Computed values

[r2SCAN+U] (V0.875Ga0.125)2O3 (C2/c), disordered solid solution: mean V–O NN distance = 2.03 Å, mean Ga–O NN distance = 2.02 Å
[r²SCAN] Hf0.25Mn0.75B2 (P6/mmm), random alloy: mean Hf–B NN distance = 2.42 Å, mean Mn–B NN distance = 2.37 Å
[r²SCAN] Co2Fe0.5Ti0.5Ga (Fm-3m), random alloy: mean Co–Fe NN distance = 2.47 Å, mean Co–Ti NN distance = 2.50 Å
[r²SCAN] Ta0.75Zr2.25AlC2 (P6_3/mmc), disordered solid solution: mean Ta–C NN distance = 2.23 Å, mean Zr–C NN distance = 2.31 Å
[r2SCAN+rVV10] ZnIn1.5Al0.5Te4 (I-4), random alloy: mean In–Te NN distance = 2.80 Å, mean Al–Te NN distance = 2.64 Å
[r²SCAN] Ti2AlC0.25N0.75 (P6_3/mmc), disordered solid solution: mean Ti–C NN distance = 2.09 Å, mean Ti–N NN distance = 2.08 Å
[r²SCAN] V0.75Fe0.25 (Im-3m), random alloy: average NN distance d(V–V) = 2.56 Å, mean V–Fe NN distance = 2.53 Å, average NN distance d(Fe–Fe) = 2.54 Å
[r²SCAN] Cu2ZnSn0.375Ge0.625S4 (I-4), disordered solid solution: mean Sn–S NN distance = 2.43 Å, mean Ge–S NN distance = 2.26 Å
[r²SCAN] Al3.5In0.5C3 (R-3m), disordered solid solution: mean Al–C NN distance = 2.08 Å, mean In–C NN distance = 2.25 Å
[r2SCAN+U] Mo0.75Rh0.25O2 (P4_2/mnm), disordered solid solution: mean Mo–O NN distance = 2.02 Å, mean Rh–O NN distance = 2.02 Å
[r²SCAN] Nb0.25Ta0.75Al3 (I4/mmm), disordered solid solution: mean Nb–Al NN distance = 2.82 Å, mean Ta–Al NN distance = 2.81 Å
[r²SCAN] Hf0.25Zr0.75B2 (P6/mmm), disordered solid solution: mean Hf–B NN distance = 2.53 Å, mean Zr–B NN distance = 2.54 Å